Simulation summary

We ran r2SCAN on Ge2Sn5C5 [Cm] and found that its density of states within about 0.4 eV of the Fermi level is 0.211 states/eV per atom.
We ran optB88-vdW on Ta2Mo2Ge3Si5 [#38] and found that its density of states within about 0.4 eV of the Fermi level is 0.300 states/eV per atom.
We ran RPBE on SnGeSi [#25] (+1.5% uniaxial strain along [001]) and found that its density of states within about 0.4 eV of the Fermi level is 0.096 states/eV per atom.
We ran RPBE on Zr3VN4 [#221] (+0.5% biaxial strain in the (001) plane) and found that its density of states within about 0.4 eV of the Fermi level is 0.257 states/eV per atom and its largest spin moment on one atom is 1.962 μB.